compound  case  method  remark  result
aqueous Al-O scission with H2O2 as the etching species (no O-O cleavage, Al(OH)F(H2O)-OAl(OH)2(H2O) cluster for Al2O3)  explicit solvation by 3 further H2O, 1 mol dm⁻³ etchant, mechanism in which the metal first coordinates the new ligand  PBE0-D3(BJ)/SMD//B3LYP-D4  this method missed its lab check; the metal has fewer neighbors than in many solids, so may react far more easily than its film; the metal may hold too few waters; ωB97M-V's barriers on metals are below measured ones; forms with a further bridge, which can be much lower, were left out  Gibbs energy barrier at 25 °C (largest rise from the reactants or any minimum reached first) 39.8 kJ/mol; log10 of the Eyring rate per bond in s⁻¹ (25 °C, 1 mol/L of etchant) 5.8
a free-standing (101) film of 8 cation layers cut from polar orthorhombic (Pca21) HfO2  polar axis c, with 1 × (O added as a peroxide) on each face per 36 Å² cell  r2SCAN on r2SCAN+rVV10 geometries  not checked against measurements; it may have no barrier to the lower form; only metastable  vacuum level at the polarization's positive face minus that at its negative face -2.16 eV
a-InGaZnO4 model prepared by cooling at 3 K/ps  O atom (bonded to 1 In and 2 Ga; 2.63 Å from the defect) at interstitial H (charge -1; as H on metal; nearest metals Zn at 1.6 Å, Zn at 1.7 Å, Ga at 2.7 Å, In at 2.9 Å and In at 3.3 Å)  LAK on r2SCAN geometries  such values missed their lab check; a learned potential made the glass; usually not the lowest form at this charge  quadrupole coupling C_Q of ¹⁷O 5.34 MHz
the gas-phase dissociative ionization e⁻ + Si(OH)(OMe)3 → Si(OH)(OMe)2 + OCH3⁺ (rearranged) + 2 e⁻  -  ωB97M-V//ωB97X-D3(BJ)  not checked against measurements  thermochemical threshold energy at 0 K 12.52 eV
otherwise H-saturated Si(001)(2×1)  reaction Cl* + H* → HCl(g) (recombinative desorption) at the two atoms of one dimer (Si-Cl and Si-H), surface supercell of 2.36 nm²  rev-vdW-DF2//r2SCAN+rVV10  r2SCAN+rVV10 missed its lab check on barriers; no saddle was found  activation barrier 2.82 eV
amorphous In-Zn oxide (In:Zn = 1:5)  O atom (neighbours Zn at 1.89 Å (which has 4 O), Zn at 2.03 Å (4 O), Zn at 2.10 Å (5 O), Zn at 2.10 Å (4 O); 2.77 Å from the defect) at interstitial H (charge 0; as H on metal; nearest metals Zn at 1.7 Å, Zn at 1.7 Å, Zn at 2.5 Å, Zn at 2.9 Å and Zn at 3.0 Å)  LAK on r2SCAN geometries  a learned potential made the glass; the structure isn't a minimum in HSE06; this form is never the stable one in HSE06  net s spin on the atom (in its PAW sphere) 0.004 electrons; net p spin on the atom (in its PAW sphere) 0.144 electrons
chlorine-passivated Ge(100)-2×1 surface with one chlorine atom on each dimer atom  etch step (*Ge)2(*GeCl)GeCl + H2O(g) + H2O(g) → (*Ge)2(*GeCl)Ge(OH) + HCl(g) + H2O(g) (H2O replacing Cl, with a second H2O as the proton's relay), in-plane cell area of 1.28 nm²  transition-state theory on HSE06-D3(BJ)//r2SCAN+rVV10 with a CCSD(T) cluster correction  r2SCAN+rVV10 missed its lab check on barriers; a higher saddle may lie on the way; a lower path may exist; the products lie above the transition state; the saddle may be that of another motion  log10 of the rate constant of crossing the barrier in s⁻¹ (from the adsorbed state, 25 °C) -4.4; log10 of the rate constant of crossing the barrier in s⁻¹ (from the adsorbed state, 250 °C) 2.3; log10 of the rate constant of crossing the barrier in s⁻¹ (from the adsorbed state, 600 °C) 5.7
aqueous conversion of [VO2(H2PO4)(OH)]⁻ (tetrahedral, singlet, ligand bound by 1 phosphoryl O, protonated at phosphoryl O ×2) to [VO(HPO4)(OH)2]⁻ (square pyramidal, singlet, ligand bound by 2 phosphoryl O, protonated at phosphoryl O)  balanced by liquid water; ligand, in any protonation state: phosphate  LC-ωPBE-D3(BJ)/SMD//B3LYP-D4 with no outer waters  not checked against measurements  standard Gibbs energy change at 25 °C 13.7 kJ/mol
amorphous oxide with a metal composition of In:Ga:Zn = 2:1:2  O atom (bonded to 2 In, 1 Ga and 1 Zn; 3.38 Å from the defect) at an O vacancy holding one H (charge -1; as H on metal; the missing O was bonded to 2 In and 2 Zn; nearest metals In at 2.2 Å, In at 2.2 Å, Zn at 2.5 Å, Zn at 2.9 Å and Zn at 3.0 Å)  r²SCAN  not checked against measurements; a learned potential made the glass; it may ionize in a larger cell; metals trap two of the electrons, and in HSE06 such forms are almost never as stable as charge +1; includes a lasting rearrangement of the glass; without the cell's charged background, about 0.2 eV higher per unit of positive charge; with the core hole its sign may differ  initial-state O 1s binding-energy shift (relative to its element's mean in the defect-free film) -0.15 eV; initial-state O 1s binding-energy shift (relative to the same atom without the defect) -0.39 eV
an isolated pair of neutral Be and Ti atoms  lowest electronic state found, relative to the separate atoms  scalar-relativistic PBE0  not checked against measurements  interaction energy (1.3 Å apart) 5.700 eV; interaction energy (1.4 Å apart) 4.181 eV; interaction energy (1.5 Å apart) 3.103 eV; interaction energy (1.6 Å apart) 2.032 eV; interaction energy (1.8 Å apart) 0.588 eV; interaction energy (2 Å apart) -0.109 eV
amorphous oxide with a metal composition of In:Ga:Zn = 2:2:1  Ga atom (bonded to 4 O at 1.84 to 1.87 Å), quenched structure 7, no defects  LAK on r2SCAN geometries  such values missed their lab check; a learned potential made the glass  quadrupole coupling C_Q of ⁷¹Ga -11.8 MHz
hydrogenated amorphous silicon nitride (SiN:H) with 20% H (modelled as Si44N62H26)  reaction Si-H + NH3 → Si-NH2 + H2 of one molecule with one Si-H bond, mean over 3 typical bonds  r2SCAN on r2SCAN+rVV10 geometries  barely checked against measurements; the glass is a bond-switching model; probably about 0.2 eV too low, to judge by coupled cluster on molecules  activation barrier (from the molecule's lowest state beside the bond) 2.24 eV